Calculations on CoAlSi in No. 216 with DFT (LDA) yield a DOS within ~0.2 eV of E_F of 0.631 states/eV per atom, a mean Fermi velocity ⟨v_F⟩ of 5.698 10⁵ m/s, a Hill-averaged shear modulus G_H of 61.17 GPa, a VRH Young's modulus of 163.1 GPa, a c11 of 241.1 GPa and a c12 of 124.6 GPa. Calculations on TiF (titanium monofluoride) in No. 166 (at 6 GPa) with r²SCAN+D3(BJ) yield a DOS within ~0.2 eV of E_F of 0.303 states/eV per atom and a mean Fermi velocity ⟨v_F⟩ of 1.706 10⁵ m/s. With DFT-r2SCAN, we obtain for Mg3Ir2RhAl3 in No. 189 a DOS within ~0.2 eV of E_F of 0.362 states/eV per atom. Calculations on Ta3C2 in R-3c with DFT-PBEsol yield a DOS within ~0.2 eV of E_F of 0.472 states/eV per atom, a Hill-averaged shear modulus G_H of 153.9 GPa, a VRH Young's modulus of 394.2 GPa, a c11 of 497.4 GPa, a c12 of 188.8 GPa and a c13 of 206.9 GPa. With DFT-HSE06, we obtain for Ti3RuCN in No. 44 a DOS within ~0.2 eV of E_F of 0.462 states/eV per atom. Calculations on NiSi2P3 in No. 44 with DFT-r2SCAN yield a DOS within ~0.2 eV of E_F of 0.221 states/eV per atom, a ħω_p (directional average) of 2.621 eV and a ρ_0λ averaged over transport directions of 35.05 10⁻¹⁶ Ω m². Calculations on WO2 in Fm-3m (-0.5% biaxial strain in the (001) plane) with MS-B86bl yield a DOS within ~0.2 eV of E_F of 1.490 states/eV per atom, a mean Fermi velocity ⟨v_F⟩ of 1.953 10⁵ m/s, an E_strain of 0.061 meV atom⁻¹ and a direction-averaged in-plane stress σ_ip (positive for tension) of -0.150 GPa. With DFT-r2SCAN, we obtain for TiCu2Al in Fm-3m (-1% biaxial strain in the (110) plane) a DOS within ~0.2 eV of E_F of 0.393 states/eV per atom, a mean Fermi velocity ⟨v_F⟩ of 5.372 10⁵ m/s, an E_strain of 2.556 meV atom⁻¹ and a direction-averaged in-plane stress σ_ip (positive for tension) of -3.164 GPa. With DFT-r2SCAN, we obtain for TiNbCoSi2 in No. 119 (at 7.5 GPa) a DOS within ~0.2 eV of E_F of 0.623 states/eV per atom, a near-E_F spin polarization of 20.77 % and a max. atomic spin moment m_s of 1.466 μB. Calculations on TiV3C2 in No. 156 (on the lattice of TiTa3C2) with WC yield a DOS within ~0.2 eV of E_F of 1.112 states/eV per atom, a near-E_F spin polarization of -4.84 % and a max. atomic spin moment m_s of 0.287 μB. With LAK, we obtain for Nb3CrC4 in No. 221 (+2% biaxial strain in the (001) plane, other dimensions held) a DOS within ~0.2 eV of E_F of 0.293 states/eV per atom, a near-E_F spin polarization of -2.45 % and a max. atomic spin moment m_s of 2.600 μB. With r²SCAN+rVV10, we obtain for TaNi2B2 in No. 139 a DOS within ~0.2 eV of E_F of 0.549 states/eV per atom. With rev-vdW-DF2, we obtain for Ru5Al in No. 189 (on the lattice of Cu5Al) a DOS within ~0.2 eV of E_F of 1.061 states/eV per atom. Calculations on TaIrPtNi in No. 119 with AM05 yield a DOS within ~0.2 eV of E_F of 0.741 states/eV per atom and a mean Fermi velocity ⟨v_F⟩ of 3.340 10⁵ m/s. Calculations on AuPd3 in No. 139 (on the lattice of AuCu3) with DFT-HSE06 yield a DOS within ~0.2 eV of E_F of 0.900 states/eV per atom and a mean Fermi velocity ⟨v_F⟩ of 3.752 10⁵ m/s. With TM, we obtain for Ni5SbTe2 in No. 139 (at 2 GPa) a DOS within ~0.2 eV of E_F of 0.690 states/eV per atom. Calculations on ZrV3In2C2 in No. 156 with DFT-HSE06 yield a DOS within ~0.2 eV of E_F of 0.427 states/eV per atom. With DFT-PBEsol, we obtain for NbWSiC3 in No. 156 a DOS within ~0.2 eV of E_F of 0.437 states/eV per atom. Calculations on CrSn4 in Im-3m with DFT-r2SCAN yield a DOS within ~0.2 eV of E_F of 0.491 states/eV per atom, a near-E_F spin polarization of 44.80 % and a max. atomic spin moment m_s of 3.216 μB. With SOGGA, we obtain for Mg3Er in No. 225 a DOS within ~0.2 eV of E_F of 2.023 states/eV per atom, a mean Fermi velocity ⟨v_F⟩ of 1.444 10⁵ m/s, a near-E_F spin polarization of -80.67 % and a max. atomic spin moment m_s of 2.449 μB. Calculations on BaCa in No. 227 (on the lattice of BaSr) with r²SCAN-L yield a DOS within ~0.2 eV of E_F of 1.464 states/eV per atom. With HSEsol, we obtain for Ba2InSn3 in Cm a DOS within ~0.2 eV of E_F of 0.424 states/eV per atom. With DFT-r2SCAN, we obtain for Cu4As in No. 87 (+2.4% uniaxial strain along [110]) a DOS within ~0.2 eV of E_F of 0.289 states/eV per atom, an E_strain of 2.023 meV atom⁻¹ and a σ (uniaxial, tension positive) of 1.946 GPa. Calculations on L12 NbZn3 with DFT (LDA) yield a DOS within ~0.2 eV of E_F of 0.324 states/eV per atom and a mean Fermi velocity ⟨v_F⟩ of 5.750 10⁵ m/s.